DFT results

compound & system & functional & remark & result \\
\hline
InGaZnO4 in a low-density amorphous state at 5.24 g/cm³ & O atom (bonded to 2 In and 1 Zn; 3.58 Å from the defect) at an O vacancy holding one H (charge +1; as H on metal; the missing O was bonded to 2 In and 2 Zn; nearest metals In at 2.0 Å, Zn at 2.2 Å, In at 2.2 Å, Zn at 2.3 Å and Ga at 3.4 Å) & DFT (r2SCAN) & not checked against measurements; a learned potential made the glass; without the cell's charged background, about 0.2 eV higher per unit of positive charge; with the core hole its sign may differ & initial-state contribution to the O 1s binding energy shift from the average over O atoms in the defect-free film -0.77 eV; O 1s binding energy shift without final-state effects, relative to the same atom in the absence of the defect -0.03 eV \\
amorphous phase of In-Ga-Zn-O with 2:1:1 cation stoichiometry & O atom (neighbours Zn at 1.92 Å (which has 4 O), In at 2.12 Å (5 O), In at 2.14 Å (6 O), In at 2.56 Å (6 O)), quenched structure 2, no defects & DFT (r2SCAN) & not checked against measurements; a learned potential made the glass & initial-state contribution to the O 1s binding energy shift from the average over O atoms in the defect-free film -0.06 eV \\
amorphous oxide of In and Ga in the atomic ratio 1:1 & O atom (bonded to 2 In and 1 Ga; to 1 In and 2 Ga without the defect; 3.39 Å from the defect) at interstitial H (charge -1; as a hydroxyl; nearest metals Ga at 2.4 Å, Ga at 2.4 Å, Ga at 2.6 Å, In at 2.9 Å and In at 3.1 Å) & DFT (r2SCAN) & not checked against measurements; a learned potential made the glass; it may ionize in a larger cell; metals trap two of the electrons, and in HSE06 such forms are almost never as stable as charge +1; includes a lasting rearrangement of the glass; without the cell's charged background, about 0.2 eV higher per unit of positive charge; with the core hole its sign may differ & initial-state contribution to the O 1s binding energy shift from the average over O atoms in the defect-free film -0.20 eV; O 1s binding energy shift without final-state effects, relative to the same atom in the absence of the defect -0.60 eV \\
In2O3 (amorphous) & O atom (bonded to 3 In; 3.08 Å from the defect) at an O vacancy holding one H (charge +1; as H on metal; the missing O was bonded to 3 In; nearest metals In at 2.0 Å, In at 2.2 Å, In at 2.5 Å, In at 3.2 Å and In at 3.7 Å) & DFT (r2SCAN) & not checked against measurements; a learned potential made the glass; without the cell's charged background, about 0.2 eV higher per unit of positive charge; with the core hole its sign may differ & initial-state contribution to the O 1s binding energy shift from the average over O atoms in the defect-free film -0.25 eV; O 1s binding energy shift without final-state effects, relative to the same atom in the absence of the defect -0.14 eV \\
amorphous In-Ga-Zn oxide (In:Ga:Zn = 5:1:6) & O atom (bonded to 2 In and 2 Zn; 2.65 Å from the defect) at an O vacancy holding one H (charge -1; as H on metal; the missing O was bonded to 1 In and 3 Zn; nearest metals Zn at 1.6 Å, Zn at 1.8 Å, In at 2.0 Å, Zn at 2.2 Å and Zn at 3.1 Å) & DFT (r2SCAN) & not checked against measurements; a learned potential made the glass; it may ionize in a larger cell; metals trap two of the electrons, and in HSE06 such forms are almost never as stable as charge +1; without the cell's charged background, about 0.2 eV higher per unit of positive charge; with the core hole its sign may differ & initial-state contribution to the O 1s binding energy shift from the average over O atoms in the defect-free film -0.32 eV; O 1s binding energy shift without final-state effects, relative to the same atom in the absence of the defect -0.16 eV \\
amorphous phase of In-Ga-Zn-O with 1:3:2 cation stoichiometry & O atom (bonded to 2 Ga and 2 Zn; to 2 Ga and 1 Zn without the defect; 3.09 Å from the defect) at an O vacancy holding one H (charge -1; as H on metal; the missing O was bonded to 1 In and 2 Ga; nearest metals Ga at 1.5 Å, Ga at 1.7 Å, In at 2.7 Å, Zn at 3.1 Å and In at 3.5 Å) & DFT (r2SCAN) & not checked against measurements; a learned potential made the glass; metals trap two of the electrons, and in HSE06 such forms are almost never as stable as charge +1; without the cell's charged background, about 0.2 eV higher per unit of positive charge; with the core hole its sign may differ & initial-state contribution to the O 1s binding energy shift from the average over O atoms in the defect-free film -0.26 eV; O 1s binding energy shift without final-state effects, relative to the same atom in the absence of the defect -0.36 eV \\
amorphous In-Ga-Zn oxide (In:Ga:Zn = 1:2:1) & O atom (bonded to 2 Ga and 1 Zn; 3.50 Å from the defect) at an O vacancy (charge +2; the missing O was bonded to 1 In and 2 Ga; nearest metals In at 1.8 Å, Ga at 2.1 Å, Ga at 2.9 Å, Zn at 3.2 Å and Ga at 3.3 Å) & DFT (r2SCAN) & not checked against measurements; a learned potential made the glass; without the cell's charged background, about 0.2 eV higher per unit of positive charge; with the core hole its sign may differ & initial-state contribution to the O 1s binding energy shift from the average over O atoms in the defect-free film 0.04 eV; O 1s binding energy shift without final-state effects, relative to the same atom in the absence of the defect 0.07 eV \\
amorphous phase of In-Ga-Zn-O with 10:1:1 cation stoichiometry & O atom (bonded to 5 In; to 4 In without the defect; 2.43 Å from the defect) at an O vacancy (charge +2; the missing O was bonded to 3 In; nearest metals In at 1.7 Å, In at 2.3 Å, In at 2.4 Å, In at 3.1 Å and In at 3.3 Å) & DFT (r2SCAN) & not checked against measurements; a learned potential made the glass; includes a lasting rearrangement of the glass; without the cell's charged background, about 0.2 eV higher per unit of positive charge; with the core hole its sign may differ & initial-state contribution to the O 1s binding energy shift from the average over O atoms in the defect-free film 0.15 eV; O 1s binding energy shift without final-state effects, relative to the same atom in the absence of the defect 0.00 eV \\